Computed values

compound & space group & theory & remark & magnetization M [Bohr magnetons per atom] \\
\hline
half-Heusler TiCoSb & F-43m & r2SCAN & - & 0.00 \\
BaPtAs2 & Cmcm & r2SCAN & - & 0.00 \\
Mg2VO4 & P4122 & r2SCAN & - & 0.14 \\
Zn2Be4SeS5 & Cm & r2SCAN+rVV10 & - & 0.00 \\
BeSnF6 & R-3 & r2SCAN & - & 0.00 \\
BiInO$_3$ & P$\bar{3}$ & vdW-DF3-opt2 & - & 0.00 \\
Sr$_3$Co$_8$Si$_4$ & I4/mmm & r2SCAN & - & 0.00 \\
B2 HfPd & - & r2SCAN & - & 0.00 \\
CuMg$_4$O$_5$ & C2 & r2SCAN+U & - & 0.00 \\
Ti$_2$NbBC$_2$O & P$\bar{3}$m1 & r2SCAN & - & 0.00 \\
Nb$_6$Tc$_7$Al & R$\bar{3}$ & r2SCAN & - & 0.00 \\
Tl2CaSe2 & Ibam & rev-vdW-DF2 & - & 0.00 \\
CuHf$_3$V$_8$O$_{24}$ & P$\bar{1}$ & HSE06 & the magnetic order is undecided & 0.14 \\
Ni$_4$Mn$_3$ScTi$_8$O$_{24}$ & R3 & r2SCAN & the magnetic order is undecided & 0.05 \\
BaPbAl4O2(BO3)4 & P-1 & r2SCAN & - & 0.00 \\
Sc$_{11}$V$_4$O$_{25}$ & P1 & r2SCAN+U & the magnetic order is undecided & 0.07 \\